First-principles data

With hybrid DFT (HSE06), we obtain for an O vacancy holding two H in amorphous In-Ga oxide (In:Ga = 1:1) (mean over sites) (remark: a learned potential made the glass; not checked against measurements) a minimum single-hop migration barrier of H among metal sites, q = 0 of 1.05 eV.

Calculations on Y segregated to the coincidence interface between Mo(001) and TiN(001) (one solute atom per 0.79 nm², matched at 8:9 surface cells, rotated by 45°, TiN strained by -0.7% and -0.7%) with DFT (r2SCAN) (remark: not checked against measurements; an idealized interface, with no sites tried inside the TiN; may not be fully relaxed) yield a free-surface segregation energy of a solute from a substitutional site in bulk Mo to the Mo fracture surface (negative if bound) of -3.74 eV.

With r²SCAN ΔSCF on r²SCAN+rVV10 geometries, we obtain for an F atom (in F5Mo; bonded to Mo; F-Mo 1.84 Å; one of 3 alike) of reacted MoF6 (split into F5Mo (on O and Y) and F (on Y)) on bare bixbyite Y2O3(111) (coverage 0.52 per nm²) (remark: its lab check passed, but had no case like this; other products may be lower; less sure, as electrons probably drifted into a level that the hole pulls down) a F 1s BE (vs. E_vac of the adsorbate-free surface, one-point calibration to experiment) of 690.23 eV.

With G0W0@ωB97X-D3(BJ)//ωB97X-D3(BJ), we obtain for gaseous SiH(NH2)2 (name: diamidohydridosilicon) (remark: not checked against measurements) an ionization energy of occupied level 7, counted from the highest, degenerate levels grouped of 13.2 eV, an ionization energy of occupied level 8, counted from the highest, degenerate levels grouped of 14.4 eV, an ionization energy of occupied level 9, counted from the highest, degenerate levels grouped of 16.8 eV, an ionization energy of occupied level 10, counted from the highest, degenerate levels grouped of 17.1 eV, an ionization energy of occupied level 11, counted from the highest, degenerate levels grouped of 17.6 eV and an ionization energy of occupied level 12, counted from the highest, degenerate levels grouped of 26.5 eV.